bare TiN(100), reaction [C4H10O3Si]H* + RuO4 → [C4H10O3Si]ORuO2(OH)* at a full inhibitor layer of butyltrihydroxysilane (bound by Si(nBu)(OH)3 → SiC4H11O3* + ½ H2; 5.6 per nm²), 1.78 nm² cell
functional: r²SCAN+rVV10
Bader charge of the reacting C atom at the transition state: -0.06 e
Bader charge of the reacting H atom at the transition state: 0.44 e